Computed values

* MgLaScO4 (I4mm, #107), on the lattice of MgLaLuO4: GGA-PBEsol (remark: doubtful) hole effective mass m_h* harmonically averaged over directions 1.850 m_e
* GeSi3 (R3m, #160), -2.4% biaxial strain in the (0001) plane: GGA-PBEsol strain component in the direction normal to (0001) 1.130 %